DFT results

Within HSE06 hybrid DFT, RbScGeSe3 in P21/m is found to have a calculated band gap of 1.55 eV. HfNi7 in Fm-3m was studied in r2SCAN meta-GGA, where its field gradient Vzz (Hf) equals 0.00 ×10²¹ V/m². Ba3Lu4O9 in R32 was studied in r2SCAN meta-GGA, where its electron density of states mass equals 1.4 m_e, its effective density of conduction states at 300 K equals 3.9e+19 per cm³, its distance to the next conduction band equals 0.89 eV, its hole mass equals 3.2 m_e, its hole density of states mass equals 3.2 m_e and its effective density of valence states at 300 K equals 1.5e+20 per cm³. Within HSE06 hybrid DFT, Co2Mn3Ti(PO4)6 in P1 is found to have a calculated band gap of 2.15 eV. Within r2SCAN meta-GGA, Cr2SeS2 in Immm is found to have a gap slope with pressure of 9.9 meV/GPa, a calculated gap slope with log volume of -0.79 eV, a calculated least direct gap slope with log volume of -1.24 eV, a log moment slope with log volume of 0.43 and a hydrostatic bulk modulus of 79.5 GPa. AgTcCl5 in P-1 was studied in r²SCAN+rVV10, where its electron mass (along [111]) equals 0.49 m_e. La2AgGaTe5 in Cmc21 was studied in r²SCAN+rVV10, where its field gradient Vzz (Ag) equals 2.47 ×10²¹ V/m², its field gradient's asymmetry (Ag) equals 0.32, its field gradient Vzz (Ga) equals -2.18 ×10²¹ V/m², its field gradient's asymmetry (Ga) equals 0.66, its quadrupole coupling size (Ga) equals 9.00 MHz and its highest NQR line (Ga) equals 4.81 MHz. La2MgCu4Si3 in P-4m2 was studied in r2SCAN meta-GGA, where its reflectance (450 nm) equals 48 %, its reflectance (550 nm) equals 47 %, its reflectance (633 nm) equals 45 % and its reflectance (650 nm) equals 46 %. MnRuIrSi in F-43m was studied in r2SCAN meta-GGA, where its energy of formation equals -0.58 eV per atom. CrV5O12 in C2 was studied in r²SCAN with spin–orbit coupling, where its magnetic anisotropy constant equals 0.057 MJ/m³, its magnetic anisotropy energy equals 0.021 meV per magnetic atom and its spin magnetisation equals 0.35 T. Within r2SCAN meta-GGA, HfAu4Al3 in R-3m is found to have a unscreened plasma energy of free electrons of 5.01 eV, a least unscreened plasma energy over polarisations of 4.53 eV, a lowest plasmon of 14.69 eV, a plasmonic quality −ε1/ε2 at 633 nm of 0.16, a sunlight absorbed by an opaque piece of 35 % and a daylight through a 10 nm film of 17 %. Within r2SCAN meta-GGA, Ag13In2 in P-1 is found to have a field gradient Vzz (In) of 2.02 ×10²¹ V/m², a field gradient's asymmetry (In) of 0.49, a quadrupole coupling size (In) of 37.8 MHz and a highest NQR line (In) of 6.17 MHz.